Computed values

CH₃-terminated Si(111) (one CH₃ per surface Si atom), F atom (bonded to Si of the surface) of reacted BF3 (split into CH3BF2 (with CH3 from the slab, with no bond to the surface) and F (on Si)), adsorption density 0.87 nm⁻² by r2SCAN ΔSCF on r2SCAN+rVV10 geometries (remark: not checked against measurements; other products may be lower) => chemical shift ΔE_b of the fluorine 1s binding energy relative to fluorine bonded to boron in BF₃ vapour -5.16 eV, initial-state contribution to the F 1s core-level shift relative to F bonded to B in gas-phase BF₃ -1.69 eV, F 1s BE shift due to final-state effects, referenced to F bound to B in BF₃ vapor -3.47 eV
Ru(0001) (clean surface), F atom (bonded to Si, and to Ru of the surface) of intact adsorbed SiMe3F, adsorption density 0.99 nm⁻² by r2SCAN ΔSCF on r2SCAN+rVV10 geometries (remark: not checked against measurements; at best metastable, as a reacted form is lower) => core-level F 1s binding-energy shift (relative to F bonded to Si in gaseous SiMe3F, after adding the adsorbate-free surface's work function) -0.81 eV, initial-state part of the F 1s shift (relative to F bonded to Si in gaseous SiMe3F, after adding the adsorbate-free surface's work function) 1.86 eV, final-state (screening) part of the F 1s shift (relative to F bonded to Si in gaseous SiMe3F, after adding the adsorbate-free surface's work function) -2.67 eV
(2×1)-reconstructed Si₀.₅Ge₀.₅(100) with each dimer atom capped by a single H, F atom (bonded to Si of the surface; F-surface Si 1.65 Å) of reacted ClF3 (split into Cl (on Si) and 3 × F (on Si)), adsorption density 0.82 nm⁻² by PBEsol ΔSCF on r2SCAN+rVV10 geometries (remark: not checked against measurements; one random arrangement of the alloy; other products may be lower) => shift in fluorine 1s binding energy from the average for nonequivalent fluorine atoms bonded to chlorine in ClF₃ vapor -2.95 eV
β-Si₃N₄(0001) surface with 6.0 NH₂ and 6.0 NH groups per nm², F atom (bonded to Ti; one of 2 alike) of intact adsorbed TiF4, adsorption density 0.67 nm⁻² by r2SCAN ΔSCF on r2SCAN+rVV10 geometries (remark: not checked against measurements) => chemical shift ΔE_b of the fluorine 1s binding energy relative to fluorine bonded to titanium in TiF₄ vapour -4.06 eV, initial-state contribution to the F 1s core-level shift relative to F bonded to Ti in gas-phase TiF₄ -2.67 eV, F 1s BE shift due to final-state effects, referenced to F bound to Ti in TiF₄ vapor -1.39 eV
pristine (0001) facet of α-phase Al₂O₃, F atom (bonded to W, and to Al of the surface; F-W 2.22 Å, F-surface Al 1.75 Å) of intact adsorbed WF6, adsorption density 0.73 nm⁻² by PBEsol ΔSCF on r2SCAN+rVV10 geometries (remark: not checked against measurements; partly dissociated, with a bond stretched by over 18%; at best metastable, as a reacted form is lower; a bond of the surface opens) => chemical shift ΔE_b of the fluorine 1s binding energy relative to fluorine bonded to tungsten in WF₆ vapour -2.11 eV
Si2N2O [Cmc21], F on O's site next to O on N's site, charge -2, atom: F with 1 Si at 1.81 Å, part of the defect by HSE06 ΔSCF on r2SCAN geometries (remark: such values missed their lab check, which had only other elements) => F 1s core-level binding energy shift relative to substitutional F on the O site in charge state +1 -6.63 eV
clean NiSi(010) (Pnma setting, b the shortest axis), F atom (in F5Mo; bonded to Mo, and to Si of the surface; one of 2 alike) of reacted MoF6 (split into F4Mo (on Ni and Si) and 2 × F (on Si)), adsorption density 0.89 nm⁻² by RPBE ΔSCF on r2SCAN+rVV10 geometries (remark: not checked against measurements; the thin slab distorts; the surface is metastable, as it has a lower form; other products may be lower) => F 1s XPS chemical shift referenced to F bonded to Mo in the free MoF₆ molecule after addition of the adsorbate-free surface's work function -3.33 eV
OH-terminated m-HfO₂(1̄11) (terminal OH: 2.3 nm⁻², bridging OH: 2.3 nm⁻²), F atom (in C2F3O2; bonded to C; one of 3 alike) of the adsorbed product of the step OH* + CF3COOH → O2CCF3* + H2O, adsorption density 0.76 nm⁻² by HSE06 ΔSCF on r2SCAN+rVV10 geometries (remark: not checked against measurements; the product may have lower forms) => chemical shift ΔE_b of the fluorine 1s binding energy relative to fluorine bonded to carbon in CF₃COOH vapour -1.10 eV
InGaZnO4 [P2/m], F on O's site next to Mg on Zn's site, Ga and Zn ordered in rows, charge +1, on the O site with 1 Zn at 1.98 Å and 3 In at 2.15 to 2.17 Å, atom: F with 1 Mg at 2.03 Å and 3 In at 2.34 to 2.36 Å, part of the defect by r2SCAN ΔSCF (remark: such values missed their lab check, which had only other elements) => F 1s core-level binding energy shift relative to substitutional F on the O site in charge state +1 0.23 eV, initial-state F 1s binding-energy shift with respect to the F_O defect with charge +1 0.01 eV, final-state contribution to the F 1s core-level shift relative to F on the O site in charge state +1 0.22 eV
Ir(111) (clean surface), F atom (bonded to Mo; F-Mo 1.86 Å) of intact adsorbed MoF6, adsorption density 0.98 nm⁻² by PBEsol ΔSCF on r2SCAN+rVV10 geometries (remark: not checked against measurements; partly dissociated, with a bond stretched by over 18%; a charge-transfer final state, so the main line may lie higher) => F 1s XPS chemical shift referenced to F bonded to Mo in the free MoF₆ molecule after addition of the adsorbate-free surface's work function -4.46 eV
bare TiN(100), F atom (bonded to Ti of the surface; one of 3 alike) of reacted ClF3 (split into Cl (on Ti) and 3 × F (on Ti)), coverage 0.86 per nm² by PBEsol ΔSCF on r2SCAN+rVV10 geometries (remark: not checked against measurements; other products may be lower) => ΔE_B(F 1s) vs. the mean for inequivalent Cl-bound F in ClF₃(g) after adding the work function Φ of the adsorbate-free surface -6.38 eV
Mo(110) (clean surface), F atom (in F4W; bonded to W, and to Mo of the surface; one of 3 alike) of the adsorbed product of the step WF5* → WF4* + F* (earlier: WF6 dissociates at its bond to F), adsorption density 0.89 nm⁻² by RPBE ΔSCF on r2SCAN+rVV10 geometries (remark: not checked against measurements; the product may have lower forms) => F 1s XPS chemical shift referenced to F bonded to W in the free WF₆ molecule after addition of the adsorbate-free surface's work function -3.88 eV